CrBr2 [C2/m] by r2SCAN+U+rVV10 -> C44 6.3 GPa, C55 6.5 GPa, C66 13.3 GPa, C15 -1.1 GPa, C25 2.4 GPa, C35 1.5 GPa
CaAg2SnF8 [P2/m] by r2SCAN meta-GGA -> computed direct band gap 1.76 eV, computed electronic band gap Eg with SOC included 1.71 eV
U2Co3Al9 [Cmcm] by r2SCAN meta-GGA -> distance between the nearest cobalt and aluminum atoms 2.47 Å, distance between the nearest uranium and aluminum atoms 2.95 Å
La3Bi13Ti12O48 [P1] by r2SCAN + SOC -> spin splitting ΔEVB 0.00 meV, conduction-band spin splitting 1 meV, spin-splitting coefficient αCB 0.07 eV Å
YIr2O6 [P-31m] by r2SCAN meta-GGA -> ratio of bulk to shear moduli (K/G) 2.93, longitudinal speed of sound 5.34 km/s, transverse elastic wave velocity vt 2.58 km/s, average acoustic velocity 2.91 km/s, characteristic Debye temperature Θ 373 K, lower limit of lattice thermal conductivity 1.1 W/(m·K)
Sc2Mg3Ag3 [R3m] by r2SCAN meta-GGA -> average volume per atom 20 Å^3/atom
Li2UNpN4 [I-4m2] by r2SCAN meta-GGA -> magnetization M 0.0 μ_B/atom
CaMg3Cu8 [R3m] by r2SCAN meta-GGA -> calcium electric field gradient (Vzz) -0.58 ×10²¹ V/m², calcium electric field gradient (EFG) asymmetry parameter 0.00, magnitude of the Ca quadrupole coupling constant 0.573 MHz, Ca NQR frequency ν_NQR (highest line) 0.123 MHz
Ag7SnSe6 [R3] by r2SCAN meta-GGA -> orbital-resolved DOS at EF for Ag 4d (eV⁻¹ per Ag atom) 0.29, orbital-resolved DOS at EF for Sn 5s (eV⁻¹ per Sn atom) 0.024, orbital-resolved DOS at EF for Sn 5p (eV⁻¹ per Sn atom) 0.065, orbital-resolved DOS at EF for Se 4p (eV⁻¹ per Se atom) 1.17
Ag2SnF6 [P4_2/mnm], 119Sn Mössbauer spectroscopy by r2SCAN meta-GGA -> Sn isomer shift relative to CaSnO3 or SnO2 -0.22 mm/s, nuclear quadrupole splitting of Sn -0.19 mm/s, tin electric field gradient (Vzz) 2.32 ×10²¹ V/m², tin electric field gradient (EFG) asymmetry parameter 0.24
Ag2NiF5 [Pbam] by r2SCAN+U -> orbital-resolved DOS at EF for Ag 4d (eV⁻¹ per Ag atom) 0.43, orbital-resolved DOS at EF for Ni 3d (eV⁻¹ per Ni atom) 0.044, orbital-resolved DOS at EF for F 2p (eV⁻¹ per F atom) 0.082
ZrVPd6 [P4/mmm] by r2SCAN meta-GGA -> mean Zr Bader volume 12.3 Å^3, mean V Bader volume 10.5 Å^3, mean Pd Bader volume 16.6 Å^3
C10H14CuN4O12 [P-1] by r2SCAN+rVV10 -> bandgap pressure coefficient αP -60.4 meV/GPa, computed slope of Eg versus the natural logarithm of volume 1.10 eV, computed derivative of the smallest direct gap with respect to ln V 1.10 eV, bulk modulus of elasticity 18.2 GPa
CoIrTe6 [R-3] by r2SCAN meta-GGA -> ε″ (interband, 0.5 eV) 65, ε″ (interband, 0.75 eV) 39, ε″ (interband, 1 eV) 33, ε″ (interband, 1.25 eV) 33, ε″ (interband, 1.5 eV) 28, ε″ (interband, 2 eV) 29
BaRh3Ga2 [P6/mmm] by r2SCAN meta-GGA -> plasma frequency 5.16 eV, Fermi-surface rms average of vF 6.97 ×10⁵ m/s, figure of merit ρ0λ 13.9 ×10⁻¹⁶ Ω m², minimum plasma frequency 3.40 eV, highest plasma frequency ωp in any direction 7.54 eV, resistivity scaling figure of merit ρλ for the best axis 7.10 ×10⁻¹⁶ Ω m²
CsK2Sb2Br9 [P-3m1] by r2SCAN+rVV10 -> average Bader charge of Cs 0.87 e, average Bader charge of K 0.90 e, average Bader charge of Sb 1.41 e, average Bader charge of Br -0.61 e
RaLaCo2O5 [C2/m] by r2SCAN+U -> hole effective density of states (Nv) at 300 K 3.1e+20 cm^-3, splitting between the top valence band and the next same-spin band 0.03 eV, absolute VBM↑–VBM↓ separation 0.23 eV
Ni2CuB [C2/m] by r2SCAN meta-GGA -> average volume per atom 10 Å^3/atom
ZrGeSeS3 [Cmc2_1] by r2SCAN+rVV10 -> electron effective mass along the a axis 0.32 m0, me*[010] 1.4 m0, effective electron mass in the c direction 2.6 m0
Fr2LiGdCl6 [Fm-3m] by HSE06 hybrid DFT -> computed direct band gap 6.15 eV, computed electronic band gap Eg with SOC included 5.94 eV
Pd7Cu2Zn2 [C2/m] by r2SCAN meta-GGA -> average interband dielectric loss factor ε″ over the 800–2500 nm band 43
AuTeO4 [C2/m] by r2SCAN meta-GGA -> average electron effective mass 1.40 m0
HfRh2IrB [P4/mmm] by r2SCAN meta-GGA -> plasma frequency 0.88 eV, Fermi-surface rms average of vF 3.30 ×10⁵ m/s, figure of merit ρ0λ 236 ×10⁻¹⁶ Ω m², minimum plasma frequency 0.81 eV, highest plasma frequency ωp in any direction 1.02 eV, resistivity scaling figure of merit ρλ for the best axis 157 ×10⁻¹⁶ Ω m²
Ba2Sr5Mg [Pbam] by r2SCAN meta-GGA -> D(EF) 1.00 per eV per atom
C22H28K2O14 [P-1] by r2SCAN+rVV10 -> compression modulus 22 GPa
Rb3ScSb2 [Ibam] by r2SCAN+rVV10 -> computed band gap 1.1 eV
Ce5Am2O13 [R3m] by r2SCAN meta-GGA -> DOS at the Fermi level (SOC included) 0.36 per eV per atom
caesium gadolinium sulfate [R32] by r2SCAN shifted to the HSE06 gap -> photon energy hν at the 1 per micron onset of direct absorption 7.42 eV, computed absorption onset energy minus bandgap 0.17 eV, photon energy hν at the 10 per micron onset of direct absorption 9.17 eV, α at 589 nm (direct transitions only) 0.00 per μm, ideal PCE at 0.5 μm absorber thickness (direct transitions only) 0.0 %
Li4CrPo3O12 [P2] by r2SCAN meta-GGA -> Cr 3d PDOS per atom integrated over occupied states 3.9, occupied Cr 3d band center relative to the valence band maximum -3.09 eV, Po 6p PDOS per atom integrated over occupied states 1.4, occupied Po 6p band center relative to the valence band maximum -5.29 eV, O 2p PDOS per atom integrated over occupied states 5.0, occupied O 2p band center relative to the valence band maximum -2.91 eV
BaMg6Ge2 [P4/mmm] by r2SCAN meta-GGA -> width of the hyperbolic frequency range 0.00 eV, average interband dielectric loss factor ε″ over the 800–2500 nm band 30
CuFeTeO6 [P4_2nm] by r2SCAN+U -> computed derivative of the smallest direct gap with respect to ln V -5.20 eV, fractional change in magnetic moment per fractional change in volume 0.10, bulk modulus of elasticity 194 GPa
scandium sesquitelluride [R-3] by HSE06 hybrid DFT -> computed direct band gap 1.05 eV, computed electronic band gap Eg with SOC included 0.56 eV, computed min. direct gap (incl. SOC) 0.70 eV